{"compound": "Bi2IrZr6", "space_group": "P-62m, no. 189", "method": "r²SCAN", "absorption cross section per unit volume of a small sphere in water from 400 to 700 nm [μm²/μm³]": 15, "absorption cross section per unit volume of a small sphere in water from 700 to 1350 nm [μm²/μm³]": 4.5}
{"compound": "GaAu3Ca", "space_group": "Pa-3, no. 205", "method": "r²SCAN", "absorption cross section per unit volume of a small sphere in water from 400 to 700 nm [μm²/μm³]": 20, "absorption cross section per unit volume of a small sphere in water from 700 to 1350 nm [μm²/μm³]": 3.2}
{"compound": "Ti3Nb3Ir2", "space_group": "R32", "method": "r²SCAN", "absorption cross section per unit volume of a small sphere in water from 400 to 700 nm [μm²/μm³]": 11, "absorption cross section per unit volume of a small sphere in water from 700 to 1350 nm [μm²/μm³]": 3.1}
{"compound": "Ga3ZnCa", "space_group": "I4mm, no. 107", "method": "r²SCAN", "absorption cross section per unit volume of a small sphere in water from 400 to 700 nm [μm²/μm³]": 9.9, "absorption cross section per unit volume of a small sphere in water from 700 to 1350 nm [μm²/μm³]": 4.5}